Calculated properties

Compound, Space group, Method, Remark, Formation energy [eV/atom], experiment
hexagonal ordered Pd2Ge0.75Si0.25, P-6m2, PBEsol, -, -0.47, -
orthorhombic Mg2ZnSe2S, Cmc21, optB88-vdW, doubtful: it includes the strain energy of another functional's geometry, -1.22, -
cubic cesium lead tribromide, -, MACE-MPA-0 (machine-learned potential), -, -1.46, -
monoclinic Zr2TaCo3, Cm, PET-OMat-S (machine-learned potential), -, -0.15, -
monoclinic Mg2NiRhO5, Cc, PBE+U, -, -1.94, -
orthorhombic Zr2GeO6, Immm, SevenNet-0 (machine-learned potential), -, -2.52, -
trigonal TiCoNiSi6, P3m1, PBE, -, -0.34, -
trigonal Pb4AlGa3Si4H4, P3m1, optB88-vdW, doubtful: it includes the strain energy of another functional's geometry, 0.25, -
ZnSO4, F-43m, PBE, -, -1.33, "ZnSO4 (rhombic, Pnma): formation enthalpy -1.695 eV/atom (298 K)"
monoclinic CdZn2O3, C2, MACE-MPA-0 (machine-learned potential), -, -1.41, -
CoFe, C2/m, SevenNet-0 (machine-learned potential), -, -0.05, -
Pb2CaI6, P3m1, PET-OMat-S (machine-learned potential), doubtful: it includes the strain energy of another functional's geometry, -1.12, -
trigonal Ga5AlAs6, P3m1, PBE, -, -0.36, -
orthorhombic Sr2HfTiO6, Pmm2, PBE, doubtful: it includes the strain energy of another functional's geometry, -3.27, -
HfCoSi, F-43m, r²SCAN, -, -0.55, -
PbTi2HfO6, P4/mmm, PBEsol, -, -2.35, -
rhombohedral ordered InTe0.5Se0.5, R3m, MACE-MPA-0+D3(BJ) (machine-learned potential), -, -0.37, -
LaYGa2O6, P4/mmm, PBE, -, -2.52, -
TaVSe5, Pm, r²SCAN, doubtful: it includes the strain energy of another functional's geometry, -0.51, -
TiHf2C2N, I4mm, MACE-MPA-0 (machine-learned potential), -, -1.27, -
rhombohedral YScGa2N4, R-3m, PBEsol, -, -0.99, -
monoclinic Ta5NbN6, Cm, PBE, -, -1.18, -
orthorhombic Cu3PSb, Pmm2, PBE, -, 0.09, -
Ir3Pt, Imm2, PBE, doubtful: it includes the strain energy of another functional's geometry, 0.17, -